CrCu3 in I4/mmm by PET-OMat-S (machine-learned potential) → cell volume per atom 13 Å^3/atom